Rb2Ac2PaSe6 (C2/m) | r²SCAN+rVV10 shifted to the HSE06 gap | refractive index at 589 nm (perpendicular to the ab plane) 2.05 | refractive index at 589 nm (along a) 2.24 | refractive index at 589 nm (along b) 2.24
anti-Ruddlesden-Popper Ba4Sb2O (I4/mmm) | r²SCAN+rVV10 shifted to the HSE06 gap | refractive index at 589 nm (across c) 3.29 | refractive index at 589 nm (along c) 3.68